compound  symmetry  case  method  remark  result  observed
Ca8AsP3I4  #166  C at the P position  r2SCAN+rVV10 with HSE06 band edges  -  luminescence band width at room temperature for capture of a hole by the defect with charge -1 0.40 eV  -
zinc-blende InP  F-43m  Fe on In's site  r2SCAN+rVV10 with HSE06 band edges  -  (0/−) level relative to the valence band maximum 0.92 eV; (0/−) level's depth below the conduction band minimum 0.49 eV  InP (F-43m): defect level above the valence band = 0.7 eV (for Fe, deep acceptor), defect level below the conduction band = 0.65 eV (for Fe, deep acceptor, substitutional Fe)
perovskite YTiO3  Pnma  neutral Ti vacancy, Ti-rich  r2SCAN+U  -  defect formation energy 2.47 eV  -
KAsOF4(100)  #14  K-terminated, with F beneath  r2SCAN meta-GGA  -  surface energy per unit area 0.19 J/m²  -
FePdCl5  #15  -  HSE06 hybrid DFT  -  theoretical monolayer band gap 2.59 eV  -
PtSi3P2(014)  #1  PtSi3P2-terminated, with PtSi3P2 beneath, from the bulk band edges  HSE06 hybrid DFT  -  ionization energy 5.49 eV  -
Sr3Al3Ge2SbO14  #150  F at the O position, 2d site at (1/3, 2/3, 0.82)  DD-RSH-CAM  -  (+/−) level relative to the valence band maximum 5.69 eV; (+/−) level's depth below the conduction band minimum 1.91 eV  -
LaPS4  I41/acd  Eu on La's site, site 8b at 0 0.25 0.12, in the growth that favours it most  r2SCAN+rVV10 with HSE06 band edges  -  charge-state +1 formation energy (E_F at the VB maximum) 0.12 eV; charge-state 0 formation energy (E_F at the VB maximum) -0.03 eV; charge-state -1 formation energy (E_F at the VB maximum) 1.75 eV  -
CaSi(BO3)2  #148  N at the O position, at the chemical potential limit most favorable to the defect  r2SCAN with HSE06 band edges  -  formation energy for E_F in the middle of the band gap 2.30 eV  -
ordered CaSe0.2S0.8  #12  Cl at the S position, Wyckoff position 4i (0.4, 0, 0.1), at the chemical potential limit that most favours the defect  r2SCAN with HSE06 band edges  -  charge-state +1 formation energy (E_F at the VB maximum) -2.97 eV; charge-state 0 formation energy (E_F at the VB maximum) 0.22 eV  -
ZnScRhO4(011)  #74  terminated by a half-occupied layer of Sc, with Zn beneath, from the bulk band edges  r2SCAN meta-GGA  -  ionization energy 3.22 eV  -
Y3CuSnS7  #173  Sn_Y–Y_Sn double antisite, charge: 0  r2SCAN meta-GGA  -  swap energy ΔE_swap for two nearby atoms 2.46 eV  -
GeSi7  P-43m  (110) surface, ending in GeSi3 over 4 Si, from the bulk band edges  HSE06 hybrid DFT  -  electron affinity (EA) 4.43 eV  -
Ni3Sn4  #12  dilute limit of Ta doping  r2SCAN meta-GGA  it replaces Sn; with a chemical potential of 0.0 eV for the replaced atom  solution energy referenced to the solute's elemental chemical potential 0.82 eV  -
SrPtAl2(100)  #63  SrPtAl2-terminated, with SrPtAl2 beneath  r2SCAN meta-GGA  -  surface energy per unit area 1.32 J/m²  -
ordered Mg0.4Cd0.2Zn0.4Se(010)  #44  ZnSe-terminated, with CdSe beneath, from the bulk band edges  HSE06 hybrid DFT  -  ionization energy 6.43 eV  -
Ga2TeSe4  #87  O at the Se position, at the chemical potential limit most favorable to the defect  r2SCAN+rVV10 with HSE06 band edges  further charges may be stable  formation energy for E_F in the middle of the band gap 1.25 eV  -
spinel zinc indate(100)  -  terminated by a half-occupied layer of Zn, with In2O4 beneath, from the bulk band edges  r2SCAN meta-GGA  -  electron affinity (EA) 4.35 eV  -
cesium tetrafluoroantimonate(III)  #55  (010) slab, terminated by 2 F, with a half-occupied layer of Sb and 2 F beneath, from the bulk band edges  r2SCAN meta-GGA  -  ionization energy 7.25 eV  -
Bi2S6O21  P-1  neutral S vacancy, site 2i at 0.2 0.67 0.91, S-rich  r2SCAN meta-GGA  -  energy of formation with atoms fixed at their unrelaxed positions 13.02 eV; change in net magnetic moment 2 Bohr magnetons  -
LaZn2PN4(102)  #121  N-terminated, with N and LaZn2P beneath, from the bulk band edges  r2SCAN meta-GGA  -  ionization energy 4.34 eV  -
alpha-quartz silica  -  C at the O position next to N at the O position  r2SCAN meta-GGA  C_O–N_O(-1) has rearranged away from the named sites; C_O–N_O(-1) may not be converged  binding energy (> 0 is attractive) for C_O× + N_O′ -> (C_O-N_O)′ 0.84 eV  -
stannite copper cadmium tin selenide  #121  Li at the Cd position, at the chemical potential limit most favorable to the defect  r2SCAN with HSE06 band edges  -  charge-state 0 formation energy (E_F at the VB maximum) 0.61 eV; charge-state -1 formation energy (E_F at the VB maximum) 0.65 eV  -
Nb6SbTe(100)  #200  Nb2Te-terminated, with Nb beneath and, on the other side, Nb-terminated, with Nb2Sb beneath  r2SCAN meta-GGA  -  surface energy averaged over both terminations 2.09 J/m²; mean tensile surface stress averaged over in-plane directions 2.0 N/m  -
beta-gallium oxide  -  C at the O position next to F at the O position  r2SCAN meta-GGA  -  binding energy (> 0 is attractive) for C_O× + F_O• -> (C_O-F_O)• 0.12 eV; binding energy (> 0 is attractive) for C_O′′ + F_O• -> (C_O-F_O)′ 1.47 eV  -
RuSi2(001)  #64  terminated by a half-occupied layer of Si, with Ru beneath, from the bulk band edges  r2SCAN meta-GGA  -  ionization energy 4.35 eV  -
KAg2SbS4  #121  neutral Sb vacancy defect, Sb-rich regime  r2SCAN+rVV10  ends as S on Sb's site beside a vacancy of S  energy of formation with atoms fixed at their unrelaxed positions 6.06 eV; change in net magnetic moment 1 Bohr magnetons  -
BaNd2CoS5(102)  #140  Nd-terminated, with S beneath, from the bulk band edges  HSE06 hybrid DFT  4f levels left out  ionization energy 5.48 eV  -
ordered CdTe0.5S0.5(102)  #122  Cd-terminated, with Cd2Te2S2 beneath  r2SCAN+rVV10  -  surface energy per unit area 0.45 J/m²  -
BiSbTe3  #160  neutral Te vacancy defect, 3a site (0, 0, 0.39), Te-rich conditions  r2SCAN+rVV10  -  defect formation energy 1.67 eV  -
LaNi4Si  Cmmm  (010) surface, ending in Ni over 2 Ni  r2SCAN meta-GGA  -  workfunction 5.00 eV  -
Sc2TiO5  Cmc21  (010) surface, ending in O over O and ScTi  r2SCAN meta-GGA  -  occupied surface-state energy relative to the VBM 0.45 eV; directionally averaged tensile surface stress -0.3 N/m  -